We ran MACE-MPA-0 (machine-learned potential) on Cs5AuAs2 [R-3m] and found that its bulk modulus B is 16 GPa. We ran MACE-MPA-0 (machine-learned potential) on LiSr2CuO4 [P4/mmm] and found that its shear modulus (VRH average) is 53.15 GPa, its modulus of elasticity (Hill average) is 134.8 GPa, its elastic tensor component C11 is 219.8 GPa, its elastic tensor component C12 is 40.50 GPa, its elastic tensor component C13 is 39.58 GPa and its elastic tensor component C33 is 195.7 GPa.